Calculated properties

gas-phase reaction RuCpI(CO)2 → RuCp(CO)2 + I
functional: PBE0-D3(BJ)
remark: not checked against measurements
bond dissociation enthalpy at 298 K: 237.8 kJ/mol
reaction entropy at 298 K and 1 bar: 139 J/(mol K)

vapor-phase elimination of atomic F from FCO to give CO
functional: r²SCAN-D4//ωB97X-D3(BJ)
remark: not checked against measurements
bond dissociation energy at 0 K: 1.94 eV

dissociation step cyclo[CH2CHCHCHCHCH]_ads → C6H6_ads + H_ads on the Mo(321) slab
functional: optB88-vdW//rev-vdW-DF2
remark: not checked against measurements
reaction energy (each species adsorbed separately): -0.69 eV

Zr5AlPb3 (space group P6_3/mcm, No. 193), r²SCAN geometry
functional: LAK + Boltzmann transport with a constant mean free path
remark: not checked against measurements
transverse orbital magnetoresistance Δρ/ρ (averaged over three axes, with field times mean free path at 100 T nm): 4.2 %
transverse orbital magnetoresistance Δρ/ρ (averaged over three axes, with field times mean free path at 1000 T nm): 79 %
longitudinal orbital magnetoresistance Δρ/ρ (averaged over three axes, with field times mean free path at 100 T nm): 1.7 %
longitudinal orbital magnetoresistance Δρ/ρ (averaged over three axes, with field times mean free path at 1000 T nm): 25 %

gas-phase dissociation Mo(CO)3(CNMe) → Mo(CO)3 + CNMe, CNMe: methyl isocyanide
functional: B2GP-PLYP-D3(BJ)//ωB97X-D3(BJ)
remark: not checked against measurements
bond dissociation energy at 0 K: 1.89 eV

Y-substituted wurtzite AlN (8.33% cation-site substitution), film orientation (0001), 0% biaxial strain, Al44Y4N48 simulation cell, one quasi-random structure
functional: HSE06 on r²SCAN+rVV10 geometries
remark: this method missed its lab check
calculated band gap (counting any defect levels): 4.96 eV

the Σ3 (44-5)/(-2-27)[1-10] asymmetric tilt grain boundary in fcc Al
functional: PBEsol
remark: the same calculation in r2SCAN missed its lab check
grain boundary energy: 0.421 J/m²

amorphous HfO2 surface at a coverage of 6.7 OH per nm², Cl atom (bonded to Ta, and to Hf of the surface) of intact adsorbed TaCl5, adsorption density 0.84 nm⁻²
functional: PBEsol ΔSCF on r²SCAN+rVV10 geometries
remark: not checked against measurements; one small patch, and a learned potential made the glass; a bond of the surface opens
core-level Cl 2p3/2 binding-energy shift (relative to Cl bonded to Ta in gaseous TaCl5, 2.27 Å from its heavy neighbour): -2.91 eV

elementary step SiF2CH3* + * → CH3* + SiF2* on Si-terminated CoSi2(111)
functional: optB88-vdW//rev-vdW-DF2
remark: the same calculation in rev-vdW-DF2 missed its lab check
activation barrier from the adsorbed reactant: 0.83 eV

hexagonal trinickel nitride
functional: RPBE//rev-vdW-DF2
remark: not checked against measurements
formation energy: 0.13 eV per atom

amorphous indium gallium zinc oxide with an atomic ratio of In:Ga:Zn = 4:1:1, O atom (neighbours In at 2.16 Å (which has 6 O), In at 2.17 Å (6 O), In at 2.25 Å (5 O), In at 2.45 Å (6 O)), pristine, quenched model 3, 1 eV broadening, energies calibrated against the measured ZnO peak
functional: r²SCAN with half a core hole
remark: such values missed their lab check; a learned potential made the glass
onset of the O K-edge absorption (where the cross-section reaches 0.25 Mb): 531.06 eV
centroid of the O K-edge absorption (over 528 to 548 eV): 538.06 eV
peak energy of the O K-edge absorption (1st of 3 peaks): 533.1 eV
peak energy of the O K-edge absorption (2nd of 3 peaks): 538.4 eV
peak energy of the O K-edge absorption (3rd of 3 peaks): 544.4 eV

the reaction CCHCCHC* → CCHC* + CHC* on Si-terminated TiSi(210) (axes b < c < a)
functional: rev-vdW-DF2
remark: this method missed its lab check; the barrier may be too low, as DFT didn't follow the whole path
activation barrier from the adsorbed reactant: 1.29 eV

zinc-blende GaAs (space group F-43m), interstitial Ir, net spin 1 μB at charge 0 and 0 μB at charge -1
functional: DD-r²SCAN
transition level above valence band (0/-1): 1.06 eV
transition level below conduction band (0/-1): 0.29 eV

amorphous indium gallium zinc oxide with an atomic ratio of In:Ga:Zn = 3:1:2, In atom (neighbours O at 2.12, 2.12, 2.20 and 2.20 Å; H at 1.84 Å; nearest metal Ga at 3.19 Å; 1.84 Å from the defect) at an O vacancy holding two H (charge +2; as one H on metal and a hydroxyl; the missing O was bonded to 2 In, 1 Ga and 1 Zn; nearest metals In at 2.0 Å, In at 2.2 Å, Ga at 2.2 Å, Zn at 2.9 Å and Ga at 3.4 Å)
functional: r²SCAN
remark: such values missed their lab check, which had only other elements; a learned potential made the glass
quadrupole coupling C_Q of ¹¹⁵In: -158 MHz
field-gradient asymmetry η: 0.57

a-Al2O3 with a surface OH coverage of 7.2 per nm², reaction CoCp(CO)2 → Co(C5H5)(CO)* + CO (CoCp(CO)2 = dicarbonyl(cyclopentadienyl)cobalt), 1.11 nm² periodic slab model
functional: optB88-vdW//r²SCAN+rVV10
remark: not checked against measurements; one patch of a glass that a learned potential made; the slab has a lower form
reaction energy (from the separated reactants to the adsorbed products): 0.34 eV
reaction energy (from the separated reactants to the separated products): 0.63 eV
desorption energy of the gaseous product: 0.28 eV

aqueous conversion of [Cu(C4H4O6)(H2O)3] (octahedral, doublet, ligand bound by 1 alcohol OH and 2 carboxyl O, protonated at alcohol O and coordinated alcohol O) to [Cu(C4H4O6)(H2O)4] (square pyramidal, doublet, ligand bound by 1 carboxyl O, protonated at alcohol O ×2), balanced by liquid water; ligand, in any protonation state: L-tartrate
functional: LC-ωPBE-D3(BJ)/SMD//B3LYP-D4 with no outer waters
remark: not checked against measurements
standard Gibbs energy change at 25 °C: 21.3 kJ/mol

amorphous InGaZnO4 (cooled at 270 K/ps), In atom (bonded to 6 O; 3.86 Å from the defect) at an O vacancy (charge 0; the missing O was bonded to 1 In, 1 Ga and 2 Zn; nearest metals Ga at 1.5 Å, Zn at 1.8 Å, In at 2.3 Å, Zn at 2.6 Å and Ga at 3.4 Å)
functional: LAK on r²SCAN geometries
remark: such values missed their lab check, which had only other elements; a learned potential made the glass; the structure isn't a minimum in HSE06; includes a lasting rearrangement of the glass
quadrupole coupling C_Q of ¹¹⁵In: 138 MHz

amorphous Y2Si2O7 with one added Cu atom, charge q = +1, EF − E_VBM = Eg/2, mean of the per-cell minimum-energy sites
functional: HSE06 on r²SCAN geometries
remark: not checked against measurements; a learned potential made the glass; the glass settled further in some cells
solution energy (against a free Cu atom): -2.26 eV

second transition state of H3PO4-aided water attack on the SiCN model cluster Si(NH2)3-NHSi(CH3)3 in aqueous solution (Si–N cleavage pathway), 3 further explicit waters, etchant at 1 mol/L, associative path; at this point: 2 H transfers
functional: ωB97M-V/SMD//B3LYP-D4
Si-N Wiberg bond order (bond to the leaving group): 0.75
intrinsic atomic orbital charge on the central Si: 1.72 e
intrinsic atomic orbital charge on the leaving N: -1.15 e

wolfram (space group Im-3m, No. 229), Y on W's site at the 1/2⟨111⟩ screw dislocation, b = 1/2⟨111⟩, line direction ⟨111⟩, defect spacing of 8.2 Å along the line
functional: RPBE on PBEsol geometries
remark: the same calculation in r2SCAN missed its lab check
binding energy to the dislocation (positive if they attract): 0.46 eV

bare TiN(100) slab, reaction MoF6 → MoF6* (between the inhibitors) at a full inhibitor layer of butanal (bound by butanal → C4H7O* + ½ H2; 5.6 per nm²), less one molecule per cell,, at a gas pressure of 10 Pa, in a 1.78 nm² simulation cell
functional: transition-state theory on r²SCAN+rVV10
remark: not checked against measurements; a lower path may exist; from a constrained structure, not a true saddle; the top may be a constrained point on the way into the layer; with estimated vibrations
Arrhenius activation energy of the reaction from the adsorbed state (400 °C): 2.95 eV
log10 of the prefactor of the reaction from the adsorbed state in s⁻¹ (400 °C): 14.6
log10 of the rate constant of the reaction from the adsorbed state in s⁻¹ (400 °C): -7.5
log10 of the reverse rate constant in s⁻¹ (400 °C): -5.6
log10 of the reaction probability per collision (400 °C): 0.0

bulk ZnF2 (space group P42/mnm), etch reaction ZnF2(s) + NH3(g) → ZnF2(NH3)(g)
functional: HSE06-D3(BJ)//r²SCAN+rVV10
remark: only r2SCAN+rVV10 has a lab check's verdict
overall reaction energy per atom removed: 1.65 eV

gas-phase DI process e⁻ + SnH2F → SnH2⁺ (weakly associated fragments) + F + 2e⁻
functional: r²SCAN-D4//ωB97X-D3(BJ)
remark: not checked against measurements
thermochemical threshold energy at 0 K: 11.88 eV

elementary step SiF3* + * → SiF2* + F* on Mo3Si(110) with Si termination
functional: RPBE//rev-vdW-DF2
remark: not checked against measurements
reaction energy (each species adsorbed separately): 0.32 eV